formula, space group, system, functional, result
galena (lead sulfide), Fm-3m, strontium incorporated on the lead sublattice (Sr_Pb), r²SCAN+rVV10, Bader charge on Sr for defect charge state q = 0 1.51 e
rhombohedral Bi2Se3, R-3m, Sr on Bi's site, r²SCAN+rVV10, Bader charge on Sr for defect charge state q = -1 1.48 e